DFT results

trigonal CdSb4S4 (P-3m1) by r2SCAN+D4 -> E_f -0.28 eV atom⁻¹
hexagonal RbScCl3 (P6_3/mmc) by HSEsol -> mass density 2.97 g/cm3